Calculated properties

formation of Ta(N(CH3)2)Br4 and Al(N(CH3)2)2Br from TaBr5 and Al(N(CH3)2)3 via gas-phase ligand exchange by r2SCAN-D4//ωB97X-D3(BJ) (remark: not checked against measurements) => enthalpy change at 298 K from the separated reactants to the singlet activated complex of step 2 of 2 -83.6 kJ/mol
the gas-phase ligand exchange HfCl4 + In(CH3)3 → Hf(CH3)Cl3 + In(CH3)2Cl by PW6B95-D3(BJ)//ωB97X-D3(BJ) (remark: not checked against measurements) => enthalpy change at 298 K from the separated reactants to the singlet activated complex of step 2 of 2 -29.3 kJ/mol
bimolecular gas-phase insertion step SiF2 + HfF4 → Hf(SiF3)F3 by ωB97M-V//ωB97X-D3(BJ) (remark: this method missed its lab check on activation energies; a lower saddle may exist; part of the path wasn't followed, so the barrier may be higher; a far lower saddle may exist) => enthalpy change at 298 K from the separated reactants to the singlet activated complex of step 2 of 2 -5.4 kJ/mol
Mo(CH2CHCHCH2)2 + H2 → MoH2(CH2CHCHCH2)2 (gas phase, oxidative addition) by PW6B95-D3(BJ)//ωB97X-D3(BJ) (remark: the same calculation in ωB97M-V missed its lab check on activation energies; a lower saddle may exist) => enthalpy of the activated complex at 298 K relative to the separated-reactant asymptote (triplet route, elementary step 2 of 2) 16.7 kJ/mol
exchange reaction TaH(CH3)2Cl2(g) + BH3(g) → TaH2(CH3)Cl2(g) + BH2CH3(g) by ωB97M-V//ωB97X-D3(BJ) (remark: not checked against measurements) => enthalpy change at 298 K from the separated reactants to the singlet activated complex of step 2 of 2 -107.1 kJ/mol
the gas-phase ligand exchange ZrF4 + BCl3 → ZrClF3 + BCl2F by PW6B95-D3(BJ)//ωB97X-D3(BJ) (remark: not checked against measurements) => enthalpy change at 298 K from the separated reactants to the singlet activated complex of step 1 of 2 -7.5 kJ/mol
the gas-phase ligand exchange WOCl4 + In(CH3)3 → WO(CH3)Cl3 + In(CH3)2Cl by ωB97M-V//ωB97X-D3(BJ) (remark: not checked against measurements) => enthalpy change at 298 K from the separated reactants to the singlet activated complex of step 2 of 2 -32.4 kJ/mol
gas-phase reaction Ir(hfac)(CO)2 + HI → IrI(CO)2 + Hhfac, Hhfac: hexafluoroacetylacetone (enol), hfac: hexafluoroacetylacetonate by ωB97M-V//ωB97X-D3(BJ) (remark: this method missed its lab check on activation energies; a far lower saddle may exist) => enthalpy change at 298 K from the separated reactants to the singlet activated complex of step 2 of 2 20.7 kJ/mol